formula  space group  system  functional  remark  theoretical band-gap energy [eV]  observed
VPt2S2Se4  No. 156  spins alternating (0001) planes  HSE06+D3(BJ)  -  0.00  -
hexagonal MoSi2  -  +1.6% biaxial strain in the (10-10) plane  WC  doubtful: the gap is so narrow that the bands may be crossed or inverted  0.06  -
MnF2  No. 139  -  TM  -  2.45  MnF2 (rutile, P42/mnm): band gap 9.0 eV
NaLiGeTeO6  No. 146  +2% biaxial strain in the (0001) plane  evGW0@r²SCAN  -  6.08  -
Os2Sb2TeS  P-1  -  LAK  -  0.88  -
CaRh2Sn7  No. 139  -  r2SCAN meta-GGA  -  0.00  -
TaTi3C2Ge2  Pmm2  +1.6% uniaxial strain along [001], other dimensions held  r2SCAN meta-GGA  -  0.00  -
CuSnSb  No. 156  -  r²SCAN-L  -  0.00  -
CN2OS2  P212121  -  N12-SX  -  3.16  -
Mo3Pt5  No. 25  -  WC  -  0.00  -
Mn3FePt2Ni6  No. 25  -  HSE06 hybrid DFT  -  0.00  -
MoS3  No. 62  +2.4% biaxial strain in the (001) plane  B3LYP  -  1.95  -